Simulation summary

bare θ-TaN(0001), ending in Ta, ordered monolayer of the thiol C4H10S (R-SH → RS* + ½ H2, R = butyl), 5.38 molecules per nm², 2 per cell by rev-vdW-DF2 → number of gauche bonds in the tails 0 per cell, mean number of bonds to the surface 3 per molecule, mean bond length from the molecule's S to the surface's Ta 2.52 Å